DFT results

Calculations on Co2NiPd in P2_1/m with DFT-PBEsol yield a shortest Ni–neighbor distance in the first coordination shell of 2.472 Å and a longest Ni bond length in the first coordination shell of 2.654 Å.
Calculations on Al2Be2NiZn in Pm with DFT-PBE yield a shortest Ni–neighbor distance in the first coordination shell of 2.266 Å and a longest Ni bond length in the first coordination shell of 2.671 Å.
Calculations on GeNi4Si3 in Pm with DFT-PBEsol yield a shortest Ni–neighbor distance in the first coordination shell of 2.257 Å and a longest Ni bond length in the first coordination shell of 2.741 Å.